{"formula": "Hf0.75Zr0.25O2:Sc (12.5 cat%) in the monoclinic P21/c phase with compensating V_O on 3.12% of sites", "case": "stress-free, one quasi-random Hf21Zr7Sc4O62 cell", "xc": "r²SCAN+rVV10", "effective coordination number of O": 3.4, "mean bond length of O [Å]": 2.124}
{"formula": "orthorhombic antipolar ZrO2 (space group No. 61, Pbca) containing calcium on 6.25% and niobium on 12.5% of its cation sites", "case": "stress-free, one quasi-random Zr26Nb4Ca2O64 cell", "xc": "r²SCAN+rVV10", "effective coordination number of O": 3.3, "mean bond length of O [Å]": 2.132}
{"formula": "Hf0.5Zr0.5O2 + 12.5 at.% Ti (cation basis), orthorhombic Pbca, antipolar", "case": "clamped to the polar phase's (111) plane at +2% biaxial strain, in its own lowest orientation, one quasi-random Hf14Zr14Ti4O64 cell", "xc": "r²SCAN+rVV10", "effective coordination number of O": 3.4, "mean bond length of O [Å]": 2.134}
{"formula": "non-polar orthorhombic HfO2 (space group Pbcn) co-doped with 6.25 cat.% Y and 6.25 cat.% Ta", "case": "clamped to the polar phase's (001) plane at 0% biaxial strain, in its own lowest orientation, one quasi-random Hf28Y2Ta2O64 cell", "xc": "r²SCAN+rVV10", "effective coordination number of O": 2.9, "mean bond length of O [Å]": 2.088}